{"compound": "bare W(110) substrate", "system": "ordered monolayer of the phosphonic acid C10H6F17O3P (R-PO(OH)2 → RPO3H* + ½ H2, R = 1H,1H,2H,2H-perfluorodecyl), Γ = 2.36 molecules nm⁻², 1/cell", "method": "BEEF-vdW on rev-vdW-DF2 geometries", "remark": "this kind of calculation missed its lab check; such changes were mostly too negative", "change in work function on coating [eV]": -1.79}